r2SCAN+U predicts that Al₂FeTeO₈ in Cmmm has a rms displacement along one axis at 0 K (Fe) of 0.032 Å, a rms displacement along one axis at 0 K (Al) of 0.042 Å, a rms displacement along one axis at 0 K (Te) of 0.026 Å and a rms displacement along one axis at 0 K (O) of 0.049 Å. r²SCAN gives Sr₃P₄O₁₃ (tristrontium tetraphosphate) in P1̄ a rms displacement along one axis at 0 K (Sr) of 0.043 Å, a rms displacement along one axis at 0 K (P) of 0.042 Å and a rms displacement along one axis at 0 K (O) of 0.062 Å. r²SCAN predicts that rock-salt sodium fluoride has a rms displacement along one axis at 0 K (Na) of 0.061 Å and a rms displacement along one axis at 0 K (F) of 0.064 Å. r2SCAN+rVV10 predicts that BaAl2S4 in I422 has a rms displacement along one axis at 0 K (Ba) of 0.042 Å, a rms displacement along one axis at 0 K (Al) of 0.053 Å and a rms displacement along one axis at 0 K (S) of 0.055 Å. r²SCAN gives La3Cu4P4O2 in I4/mmm a rms displacement along one axis at 0 K (La) of 0.033 Å, a rms displacement along one axis at 0 K (Cu) of 0.052 Å, a rms displacement along one axis at 0 K (P) of 0.050 Å and a rms displacement along one axis at 0 K (O) of 0.056 Å. r²SCAN predicts that SmRhO3 in Pnma has a rms displacement along one axis at 0 K (Sm) of 0.031 Å, a rms displacement along one axis at 0 K (Rh) of 0.030 Å and a rms displacement along one axis at 0 K (O) of 0.054 Å. r²SCAN gives ZnCuLaP₂ in P3m1 a rms displacement along one axis at 0 K (La) of 0.034 Å, a rms displacement along one axis at 0 K (Cu) of 0.051 Å, a rms displacement along one axis at 0 K (Zn) of 0.047 Å and a rms displacement along one axis at 0 K (P) of 0.048 Å. r2SCAN+rVV10 predicts that Cd₂Ba₂Sb₃ in C2/m has a rms displacement along one axis at 0 K (Ba) of 0.041 Å, a rms displacement along one axis at 0 K (Cd) of 0.046 Å and a rms displacement along one axis at 0 K (Sb) of 0.041 Å.